Formula  Space group  Case  Theory  Remark  Result
polar orthorhombic (Pca21) Hf0.5Zr0.5O2 with Sc on 6.25% of the cation sites and compensating vacancies on 1.56% of the O sites  -  (001) film at +1% biaxial strain, one quasi-random Hf15Zr15Sc2O63 cell, lowest unconstrained path found for polarization reversal in 32 formula units  PBEsol  not checked against measurements; the path passes a structure below both polar states  barrier height for polarization switching 19.2 meV per formula unit
InGaZnO4 (amorphous, quench rate = 3 K/ps)  -  O atom (bonded to 1 In, 1 Ga and 1 Zn; 3.38 Å from the defect) at interstitial H (charge +1; as a hydroxyl; nearest metals Zn at 2.5 Å, Zn at 2.6 Å, In at 2.7 Å, Zn at 2.9 Å and Zn at 3.0 Å)  r2SCAN  not checked against measurements; a learned potential made the glass; without the cell's charged background, about 0.2 eV higher per unit of positive charge; with the core hole its sign may differ  initial-state chemical shift of the O 1s binding energy from its mean in the defect-free film 0.05 eV; initial-state contribution to the O 1s binding energy shift, referenced to the same atom with no defect present 0.04 eV
gaseous Pd(dmp)2  -  dmp: 3-dimethylaminopropyl  PBE0-D3(BJ)  -  distance from the central Pd to the ligand C atom 2.020 Å; distance from the central Pd to the ligand N atom 2.272 Å; IAO atomic charge at the Pd center 0.40 e; Q_Bader of the central Pd 0.31 e
hydroxylated monoclinic HfO2(-111), with 2.3 terminal OH and 2.3 bridging OH per nm²  -  band of the symmetric C-H stretch of CH3 bonded to C (one mode per cell) at the reacting site after the step OH* + EtSH → SEt* + H2O, 1.3 nm² cell  rev-vdW-DF2  the product may have lower forms  mean bond length ⟨r⟩ of the stretching bonds 1.103 Å
bulk solid phase of CoCl2  R-3m  etch reaction CoCl2(s) + 2 H2(g) → CoH2(g) + 2 HCl(g)  RPBE//r2SCAN+rVV10  only r2SCAN+rVV10 has a lab check's verdict  overall reaction energy per removed atom 3.83 eV
amorphous Al2O3 with a surface OH density of 7.2 nm⁻²  -  C atom (in a molecule with no bond to the surface; bonded to 3 F and C) of intact adsorbed CF3COOH, coverage 0.90 × 10¹⁴ cm⁻²  r2SCAN ΔSCF on r2SCAN+rVV10 geometries  its lab check passed, but had no case like this; one small patch, and a learned potential made the glass; the surface is metastable, as it has a lower form; at best metastable, as a reacted form is lower  C 1s binding energy (referenced to the vacuum level of the adsorbate-free surface, calibrated to one measured line) 297.98 eV
Ge_Ta substitutional defect in amorphous TaN  -  unweighted average over sites  PBEsol on r2SCAN geometries  not checked against measurements; a learned potential made the glass; the glass settled further at some sites  substitutional formation energy referenced to bulk Ge and bulk Ta 2.76 eV
gaseous Ta(OH)2  -  name: dihydroxotantalum  r2SCAN-D4//ωB97X-D3(BJ)  not checked against measurements  negative-ion vertical detachment energy 0.40 eV
the gas-phase abstraction SiCl4 + SiH3 → SiCl3 + SiH3Cl  -  -  ωB97X-D3(BJ)  -  r(Si–Cl) for the bond formed in the second product 2.05 Å; Mayer bond order (MBO) of the newly formed Si–Cl bond in the second product 1.13; Hirshfeld charge at the Si center of the second product 0.34 e
α-cristobalite SiO2(101) with 4.9 single silanols per nm²  -  surface O atom (bonded to Si, and to Zr of the adsorbate; 0.4 Å below the adsorbate-free surface's top heavy atom) beside the adsorbed product of the step Zr-O-H* + Hf(NMe2)4 → Zr-O-Hf(NMe2)3* + HNMe2 (earlier: ZrCl4 binds at O-H and loses Cl as HCl, then H2O replaces the grafted group's Cl with OH, releasing HCl (three times)), coverage 0.61 per nm²  PBEsol ΔSCF on r2SCAN+rVV10 geometries  its lab check passed, but had no case like this; the product may have lower forms  O 1s binding energy (referenced to the vacuum level of the adsorbate-free surface, calibrated to one measured line) 536.89 eV; O 1s chemical shift referenced to the substrate's own O 1s line -1.05 eV
Ru  -  vacancy-mediated Nb diffusion on the Ru sublattice, path: the lowest for long-range travel  RPBE  -  migration barrier Em 2.24 eV
regular zinc-oxygen bond near the interface of amorphous Al2O3 on amorphous InGaZn4O7  -  0.2 Å into the amorphous Al2O3 from interface 1, total charge 0, reaction: Zn-O + H2 → Zn-H + H-O  r2SCAN+rVV10 + transition-state theory with a kT/h prefactor  one path at one site in one model; not checked against measurements  log₁₀ of the forward reaction rate (s⁻¹) including zero-point energy at 125 °C -8.4; log₁₀ of the forward reaction rate (s⁻¹) including zero-point energy at 400 °C 0.5; log10 of the ZPE-corrected reverse rate constant in s⁻¹ at 125 °C 8.4; log10 of the ZPE-corrected reverse rate constant in s⁻¹ at 400 °C 10.5
Ni/Si-terminated NiSi(010) with one Si atom 3.3 Å below the surface replaced by Ti  -  b < a < c setting  r2SCAN+rVV10 on rescaled rev-vdW-DF2 geometries  the same calculation in rev-vdW-DF2 missed its lab check on pure metals  E_f(Ti_Si) with respect to solid Ti and Si 0.43 eV; ΔE_seg (this site minus the equivalent site at 5.0 Å depth) -0.31 eV
H-Si(111) surface  -  reaction Si3H8(g) + H* → Si2H5* + SiH4(g) (exchange with a surface group; the molecule's Si atom gives one of its own H atoms to the leaving group, and takes the surface's) at a surface Si atom, periodic cell with a 1.15 nm² cross section  HSE06-D3(BJ)//r2SCAN+rVV10  its k-points omit Γ, so the gap may be too wide  calculated HOMO–LUMO gap of the thin slab before reaction (including surface states) 1.68 eV; vacuum-referenced highest occupied level of the unreacted slab -5.24 eV; slab LUMO energy relative to vacuum before the reaction step -3.56 eV; calculated energy gap of the reacted thin slab including surface states once any gaseous product has left 1.68 eV; energy of the slab's highest occupied state with respect to vacuum after reaction and desorption of any gaseous byproduct -5.23 eV; lowest unoccupied orbital energy of the slab on the vacuum scale after the step, once any gaseous product has left -3.55 eV
amorphous Ga2O3  -  O atom (neighbours Ga at 1.84 Å (which has 3 O), Ga at 1.91 Å (5 O), Ga at 1.92 Å (4 O); 2.51 Å from the defect) at an O vacancy (charge +1; the missing O was bonded to 3 Ga; nearest metals Ga at 1.7 Å, Ga at 1.9 Å, Ga at 2.1 Å, Ga at 3.0 Å and Ga at 3.5 Å)  r2SCAN  a learned potential made the glass; this form is never the stable one in HSE06  spin-up minus spin-down s-electron count in the atomic PAW sphere 0.007 electrons; p component of the local spin magnetization in the PAW sphere 0.046 electrons
the gas-phase silylation HfCl4 + Si2H6 → Hf(SiH3)Cl3 + SiH3Cl  -  -  ωB97X-D3(BJ)  -  reaction entropy change ΔS at 298 K and a pressure of 1 bar 18.7 J/(mol K); ΔZPE of reaction 0.1 kJ mol⁻¹